Compound	System	Theory	Hf-Si MBO (additional reactant–reactant bond)	sum of Hirshfeld atomic charges Σq over the fragment from reactant 1 [e]
the transition state of the gas-phase silylation HfI4 + Si2Cl6 → Hf(SiCl3)I3 + SiCl3I	singlet path	ωB97X-D3(BJ)	0.12	-0.02